{"formula": "BeMgSrN2", "sg": "P-1, No. 2", "xc": "HSE", "calculated band gap [eV]": 2.8}
{"formula": "Sn3Al2Ir3Ru3Ta5Li2", "sg": "C2, No. 5", "case": "(101) surface plane", "xc": "r²SCAN", "surface energy [J/m²]": 2.2}
{"formula": "Be2TiC2", "sg": "P-3m1, No. 164", "xc": "r²SCAN", "net moment [μB per atom]": 0.0}
{"formula": "Pt3Co2Ge3", "sg": "Pbam, No. 55", "xc": "r²SCAN", "shear modulus [GPa]": 37, "Young's modulus [GPa]": 104}
{"formula": "UThLa6O8Te5", "sg": "I4mm, No. 107", "xc": "r²SCAN", "density [g/cm³]": 7.40, "energy above competing phases [meV/atom]": 37, "cohesive energy [eV/atom]": 6.40, "states at Fermi level [per eV per atom]": 0.02}
{"formula": "Zn6GaHfTiO4N5", "sg": "Cc", "case": "(010) surface", "xc": "r²SCAN", "remark": "on (010), C next to Hf, H to Hf and O", "barrier to splitting gaseous CH4 in r2SCAN [eV]": 0.05, "barrier to splitting adsorbed CH4 in r2SCAN [eV]": 0.60, "transition-state energy for splitting CH4 in r2SCAN [eV]": 0.05}
{"formula": "Sr10Ca2Ga4Al10O32Te", "sg": "I-4", "case": "Be on Al's site", "xc": "derived from HSE06, and from the study of a defect (r2SCAN, against HSE06's band edges, with one trapped carrier's self-interaction removed)", "distance of the dopant's acceptor level from the nearer band edge [eV]": 1.16}
{"formula": "BSe (boron monoselenide)", "sg": "P6_3mc, No. 186", "xc": "the Wannier-Mott model (on r2SCAN's masses and permittivity)", "remark": "by the Wannier-Mott model", "calculated binding energy of the exciton that the optical gap counts [eV]": 0.08}